Simulation summary

## RuO₄(ads) → RuO₃(ads) + O(ads) over Si-precovered (14.4 per nm²) Ru/Si-terminated RuSi(110) of the CsCl type, lateral cell area: 0.97 nm²
harmonic transition-state theory on RPBE//rev-vdW-DF2 results
remark: the surface itself rearranges; the barrier may be far too high, as the top wasn't joined to the reactant; no saddle, as the path falls straight to the products; may be too fast, as any rise to the separated fragments isn't counted; further bonds break past the saddle
log10 of the reaction probability per gas-surface collision at 300 °C: 0.0

## CoSi₂ grown by thermal ALD on Si-terminated CoSi₂(111) with the pulse sequence Co(iPr-amd)2 → SiH₄ → H₂, doses: 10 Pa for 2 s then 100 Pa for 10 s then 100 Pa for 10 s, with 5 s purges, iPr-amd: N,N'-diisopropylacetamidinate
a mean-field microkinetic model on optB88-vdW//rev-vdW-DF2 (worse than guessing on published processes) results
remark: this model missed its lab check; growth from the precursor alone may be false; the precursor already loosens a ligand as it lands; the model has no sink for the precursor's carbon, so any that stays limits growth; saturation is unsure, as dense layers rebuild the surface; no growth of CoSi2, with solid SiC favoured; that may be false, as this functional puts deposition too far uphill
net Si deposition per ALD cycle at 100 °C: 0.00 atoms/nm²

## single Sb adatom at a square-microfacet (A-type) step on the Ir(111) surface
transition-state theory on PBEsol with r²SCAN+rVV10's prefactor results
remark: the same calculation in r2SCAN+rVV10 missed its lab check on barriers
rate constant k(25 °C) per path for descent of the step by hopping: 1.6e+08 s⁻¹
rate constant k(100 °C) per path for descent of the step by hopping: 1.1e+09 s⁻¹
rate constant k(250 °C) per path for descent of the step by hopping: 9.3e+09 s⁻¹
rate constant k(400 °C) per path for descent of the step by hopping: 3.1e+10 s⁻¹

## aqueous-phase scission of the tungsten–oxygen bond in WO₂(OH)-OWO₂OH (a molecular model for WO₃) by H₃PO₄, extra explicit waters: 3, etchant: 1 M, path: new group binds to the metal first
PBE0-D3(BJ)/SMD//B3LYP-D4 results
remark: this method missed its lab check; includes the metal's uptake of water; the metal may hold too few waters; forms with a further bridge, which can be much lower, were left out
Gibbs energy with respect to the infinitely separated reactants of the intermediate with the bond intact and a new group other than water coordinated to the metal at 25 °C: -32.7 kJ/mol
Gibbs energy of the W–O cleavage transition state (TS2) at 25 °C measured from the reactants at infinite separation: 13.2 kJ/mol
product-complex free energy at 25 °C, referenced to the free reactants: -22.4 kJ/mol

## one H atom on free-standing graphene with a divacancy, at its deepest site
rev-vdW-DF2 on r²SCAN+rVV10 geometries results
remark: bonds of the sheet break open
total spin moment Ms: 1 Bohr magnetons

## alpha-alumina, point defect Pt_Al, charge -1, spin 1, about C3 symmetry, nucleus: Pt with 6 O at 2.09 to 2.22 Å, part of the defect and with the most spin
PBEsol on HSE06 geometries results
spin density integrated over the atom's Voronoi cell: 1.258 electrons

## (2×1) phase of H-covered Si(001), band of the bend of GeH bonded to two Si (mixed with the bend of H bonded to Ge and Si; the higher in wavenumber of 2 such; one mode per cell) at the reacting site after the step H* + H* → H2(g) (with both atoms from the first of two neighbouring top atoms that aren't dimerised (SiH-H and GeH-H); each site atom also has an outer H), A_cell = 2.4 nm²
r²SCAN+rVV10 results
remark: not checked against measurements; the product may have lower forms
IR intensity per cell with the field normal to the surface: 0.0 km/mol

## amorphous In-Ga-Zn oxide (In:Ga:Zn = 1:1:4), Ga atom (bonded to 4 O; 2.88 Å from the defect) at interstitial H (charge -1; as a hydroxyl; nearest metals Zn at 2.3 Å, Zn at 2.5 Å, Zn at 2.5 Å, Zn at 2.6 Å and Ga at 2.9 Å)
LAK on r²SCAN geometries results
remark: such values missed their lab check; a learned potential made the glass; it may ionize in a larger cell; metals trap two of the electrons, and in HSE06 such forms are almost never as stable as charge +1; includes a lasting rearrangement of the glass
nuclear quadrupole coupling constant C_Q of ⁷¹Ga: 26.9 MHz

## HF₂⁻-induced splitting of the Si–Si linkage in SiH₂(OH)-SiH₃ (a molecular model of silicon) in water with NH₄⁺ present, explicit solvation by 3 extra waters, 1 molar etchant in preassociated form, associative channel
B3LYP-D4/C-PCM results
remark: this method missed its lab check; rough, as its top isn't a saddle
rise in G at 25 °C evaluated between the same two points as the ωB97M-V barrier: 71.2 kJ/mol

## zinc-blende ZnS (F-43m), P on S's site, net spin 0 μB at charge +3 and 1 μB at charge +2
DD-r²SCAN results
remark: it has rearranged away from the named sites; one charge is never the lowest (negative U); such values missed their lab check
Franck–Condon shift dFC in charge state +2, from the geometry of charge state +3: 2.40 eV

## low quartz (silica), Kᵢ–C_O pair, charge 0, spin 1/2, about C1 symmetry, nucleus: Si with 3 O at 1.60 to 1.64 Å and 1 C at 1.84 Å, 1.84 Å from the atom with the most spin
DD-PBE0 on HSE06 geometries results
spin density integrated over the atom's Voronoi cell: 0.011 electrons

## diamond-cubic Ge (Fd-3m), interstitial vanadium (V, which isn't a vacancy), at the measured lattice, charge +2, spin 3/2, about Td symmetry
hybrid DFT (HSE06) results
total spin population on the Ge atoms: 0.38 electrons
total spin population on the V atoms: 2.62 electrons

## one Cs atom on free-standing monolayer 1H-MoSe2 with a vacancy of one Mo and all its six Se neighbours, where it lands, in a periodic sheet of 74 atoms
HSE06+rVV10 on r²SCAN+rVV10 geometries results
E_HOMO − E_vac (atom side): -5.21 eV
lowest unoccupied level relative to vacuum on the atom side: -4.50 eV

## gas-phase abstraction Ni(EtCp)2 + F → Ni(cyclo[C(CHCH3)CHCHCHCH])(EtCp) + HF
PW6B95-D3(BJ)//ωB97X-D3(BJ) results
remark: the same calculation in ωB97M-V missed its lab check on transition metals' reaction enthalpies
ΔHr(T = 298 K): -214.9 kJ/mol

## amorphous 5:1:6 indium-gallium-zinc oxide, O atom (bonded to 2 In and 1 Ga; 3.87 Å from the defect) at interstitial H (charge -1; as H on metal; nearest metals Zn at 1.6 Å, In at 2.0 Å, Zn at 2.4 Å, Zn at 2.6 Å and Zn at 3.2 Å)
HSE06 on r²SCAN geometries results
remark: such values missed their lab check; a learned potential made the glass; usually not the lowest form at this charge; includes a lasting rearrangement of the glass
¹⁷O quadrupolar coupling constant C_Q: -5.24 MHz

## orthorhombic platinum silicide (PtSi) (Pnma, No. 62), MnP-type, b < a < c, (101)[010] shear, all other stress components relaxed
DFT (r2SCAN) results
remark: in r2SCAN the structure is unstable, or nearly so, even before it's strained
length of the most stretched Pt–Si bond at 0% shear strain: 2.665 Å
length of the most stretched Pt–Si bond at 1.4% shear strain: 2.695 Å
length of the most stretched Pt–Si bond at 3.5% shear strain: 2.748 Å
length of the most stretched Pt–Si bond at 7% shear strain: 2.861 Å
length of the most stretched Pt–Si bond at 10.5% shear strain: 2.999 Å
length of the most stretched Pt–Si bond at 12.2% shear strain: 3.071 Å

## CHC(O)O/Rh(100)
RPBE//rev-vdW-DF2 results
remark: the same calculation in rev-vdW-DF2 missed its lab check
formation energy taking CH₄(g), H₂O(g) and H₂(g) as reference states: 3.69 eV

## monoclinic zirconia, Nb_Zr–La_Zr pair, charge +1, spin 1/2, about C1 symmetry, nucleus: Zr with 7 O at 2.03 to 2.51 Å, 2.51 Å from the atom with the most spin
DD-PBE0 on HSE06 geometries results
remark: a lower, rearranged state exists; the isotropic part lacks core polarization
⁹¹Zr anisotropic hyperfine coupling constant b (A∥ = a + 2b): 0.78 MHz

## gas-phase ligand-exchange intermediate (reactants MoHF₅ + BH₃, products MoH₂F₄ + BH₂F), off-path singlet with both the original and the newly formed bonds
ωB97X-D3(BJ) results
entropy with respect to the infinitely separated reactants (298 K, 1 bar): -148.9 J/(mol K)
Mo–B bond length (additional bond between the reactants): 2.58 Å
order of the additional molybdenum-boron bond between the two reacting species from Mayer analysis: 0.23
sum of Hirshfeld atomic charges Σq over the fragment from reactant 1: 0.09 e

## monoclinic HfO₂(1̄11) hydroxylated to 2.3 terminal OH/nm² and 2.3 bridging OH/nm², reaction O-H* + AlMeCl2 → O-AlCl2* + CH4 (first ligand exchange), lateral cell size 1.31 nm²
r²SCAN+rVV10 results
saddle-point distance R(H···C) of the bond formed in the reaction: 1.49 Å
saddle-point distance R(Al···O) of the bond formed in the reaction: 1.86 Å
saddle-point distance R(O···H) of the bond broken in the reaction: 1.17 Å
saddle-point distance R(Al···C) of the bond broken in the reaction: 2.15 Å
lower bound for the imaginary frequency ν‡ at the saddle point: 1152 cm⁻¹

## amorphous HfOF2, reaction Hf(CO)* + CO(g) → Hf(CO)2* at a top Hf atom (originally bonded to 6 F), 1.39 nm² cell
HSE06-D3(BJ)//r²SCAN+rVV10 results
remark: not checked against measurements; a state may be metastable; one site of one small amorphous model
reaction energy of ligand uptake: -0.36 eV

## Hf₀.₅Zr₀.₅O₂:Zn (Pca2₁, 3.12% cation-site substitution, 1.56% of O sites vacant for charge balance), (111) film, εxx = εyy = +2%, single SQS cell (Zr₁₆Hf₁₅ZnO₆₃)
DFT-PBEsol results
remark: not checked against measurements
lattice parameter a: 5.289 Å
b lattice parameter: 5.076 Å
unit-cell dimension along the c axis: 5.096 Å

## amorphous oxide of In and Ga in the atomic ratio 1:1, Ga atom (neighbours O at 1.84, 2.00, 2.00 and 2.05 Å; H at 1.64 Å; nearest metal In at 3.29 Å; 1.64 Å from the defect) at an O vacancy with one H 3.3 Å away (charge -1; as H on metal; the missing O was bonded to 1 In and 2 Ga; the metals nearest to the vacant site are In at 1.5 Å, Ga at 1.7 Å, Ga at 2.7 Å, Ga at 3.5 Å and In at 3.7 Å)
DFT (r2SCAN) results
remark: not checked against measurements; a learned potential made the glass; metals trap two of the electrons, and in HSE06 such forms are almost never as stable as charge +1; without the cell's charged background, about 0.2 eV higher per unit of positive charge; with the core hole its sign may differ
initial-state ΔBE(Ga 1s) vs. the Ga mean in the defect-free film: 0.36 eV
Ga 1s BE shift (initial state only, same atom, defective minus pristine): -0.04 eV

## RuTi (Pm-3m), Rh migration by the vacancy mechanism, on Ru's site, paired with a vacancy of Ru, rich limits set by the pure elements or spontaneous vacancies, ignoring other compounds
DFT (r2SCAN) results
remark: this method missed its lab check; an upper bound; diffusion in real samples may be far faster
activation energy for diffusion including vacancy formation in the ruthenium-rich limit: 7.06 eV
activation energy for diffusion including vacancy formation in the titanium-rich limit: 5.36 eV

## otherwise pristine GaP(110) surface, reaction H* + H* → H2(g) (recombinative desorption) at two bonded surface atoms (Ga-H and P-H), lateral cell size 1.25 nm²
HSE06-D3(BJ)//r²SCAN+rVV10 results
remark: r2SCAN+rVV10 missed its lab check on barriers; a higher saddle may lie on the way; a state may be no true minimum
reverse barrier from the adsorbed products: 1.34 eV

## dangling bond of As3≡Ga• type near the GaAs(110)/HfO₂ interface, 1.0 Å into the GaAs from interface 2, the lower (110) face of GaAs against HfO2, total charge 0, reaction: Ga• + NH3 → Ga-NH2 + H
LC-ωPBE results
remark: one path at one site in one model; the released atom ends up bonded, not free; not checked against measurements
transition-state energy relative to the isolated neutral dangling bond and gas-phase NH₃: 1.10 eV
energy of the final state with respect to the neutral dangling bond plus free NH₃: -0.10 eV

## clean InAs(001) β2(2×4), reaction InCl(g) → InCl* (adsorption of a growth species), lateral cell area of 2.96 nm²
rev-vdW-DF2//r²SCAN+rVV10 results
remark: not checked against measurements
adsorption energy (negative values indicate binding): -1.24 eV

## substrate-free film of 6 cation layers cut parallel to (0001) from a wurtzite-type AlN crystal (P63mc), 2×2 cell, with 1 × (F⁻ added on the positive face and H⁺ added on the negative face) per 33 Å² cell, faces named by its polarization as cut
HSE06 on r²SCAN+rVV10 geometries results
remark: not checked against measurements; the film left that phase as it relaxed, and what it became depends on the search; sensitive to the arrangement of H; the k-mesh can miss a band edge
ionization energy at the positive polar face: 8.31 eV
VBM depth below the vacuum level of the negative polar face: 4.39 eV
electron affinity (EA) on the face with positive polarisation charge: 5.10 eV
χ (P⁻ surface): 1.18 eV
computed band gap (counting any surface states): 3.21 eV

## adsorbate-free Cu (111) facet, Ge atom (in GeH3; bonded to 3 H, and to 3 Cu of the surface) of the adsorbed product of the step GeH4 → GeH3* + H*, adsorption density 1.14 nm⁻²
r²SCAN+rVV10 results
remark: the product may have lower forms
minimum bond distance r_min(Ge–H): 1.53 Å
maximum bond distance r_max(Ge–H): 1.66 Å
min. Ge-Cu bond length (to surface): 2.42 Å
length of the longest bond from germanium to surface copper: 2.64 Å
perpendicular height above the outermost heavy atom of the adsorbate-free substrate: 2.1 Å

## amorphous 3:2:1 indium-gallium-zinc oxide, Zn atom (bonded to 4 O; 3.21 Å from the defect) at an O vacancy holding one H (charge -1; as H on metal; the missing O was bonded to 1 In, 1 Ga and 1 Zn; nearest metals In at 1.7 Å, Ga at 1.8 Å, Ga at 2.7 Å, Ga at 3.1 Å and In at 3.7 Å)
HSE06 on r²SCAN geometries results
remark: such values missed their lab check; a learned potential made the glass; metals trap two of the electrons, and in HSE06 such forms are almost never as stable as charge +1; includes a lasting rearrangement of the glass
electric quadrupole interaction constant C_Q(⁶⁷Zn): 17.5 MHz

## gaseous Zr(OMe)4(SMe2), name: (dimethyl sulfide)tetramethoxozirconium
G0W0@ωB97X-D3(BJ)//ωB97X-D3(BJ) results
remark: not checked against measurements
electron binding energy of occupied level 7, numbered downward from the highest with degenerate levels taken together: 13.1 eV
electron binding energy of occupied level 8, numbered downward from the highest with degenerate levels taken together: 14.2 eV
electron binding energy of occupied level 9, numbered downward from the highest with degenerate levels taken together: 14.5 eV
electron binding energy of occupied level 10, numbered downward from the highest with degenerate levels taken together: 14.6 eV
electron binding energy of occupied level 11, numbered downward from the highest with degenerate levels taken together: 14.8 eV
electron binding energy of occupied level 12, numbered downward from the highest with degenerate levels taken together: 14.9 eV

## H interstitial in amorphous In-Ga-Zn-O (In:Ga:Zn = 5:1:3), 168-atom cell, configuration 4
HISS + transition-state theory with r²SCAN prefactors results
remark: a learned potential made the glass; the activation energy is too high, to judge by measurements
activation energy of the defect's diffusivity at charge +1, 100 to 400 °C: 1.04 eV
log₁₀(D₀ / cm² s⁻¹) for charge state +1, 100–400 °C: -2.9